LAK on r²SCAN geometries predicts that MgZnO2 (Pmc2₁) with 6.25% Ga substitution for Mg (1.3×10²¹ cm⁻³) (ordered alloy, periodically repeated neutral dopants, lattice constants fixed at the undoped r2SCAN values, no SOC) (remark: not checked against measurements) has an impurity scattering potential for electrons (rms matrix element times cell volume) at q = 0.74 Å⁻¹ and 1.26 eV from the conduction band edge of 79 eV Å³.
rev-vdW-DF2 predicts that OH(ads) → H(ads) + O(ads) on Mo3Si(110) (Si termination) with 11.8 O nm⁻² preadsorbed (surface cell area 1.35 nm²) (remark: this method missed its lab check on clean surfaces' barriers; the layer has a lower arrangement that the search missed; the surface itself rearranges; the layer rearranges into a higher form than its reference, and a lower one may exist) has an ETS(covered) − ETS(clean), both relative to the gas phase of -0.05 eV.
HSE predicts that substitutional Y on the W site with an adjacent H adatom in freestanding single-layer 2H-WS2 (remark: the same atoms are lower as another defect; not checked against measurements) has a binding energy (neutral defects, > 0 is attractive) of 1.69 eV.
LAK on r²SCAN geometries gives an O atom (bonded to 4 Ga; to 3 Ga without the defect; 3.50 Å from the defect) at an O vacancy with one H 3.2 Å away (charge -1; as H on metal; the missing O was bonded to 3 Ga; the metals nearest to the vacant site are Ga at 1.6 Å, In at 1.8 Å, Ga at 2.1 Å, Ga at 3.1 Å and Ga at 3.4 Å) in amorphous In-Ga oxide (In:Ga = 1:5) (remark: such values missed their lab check; a learned potential made the glass; metals trap two of the electrons, and in HSE06 such forms are almost never as stable as charge +1) a C_Q (e²qQ/h) of ¹⁷O of 2.41 MHz.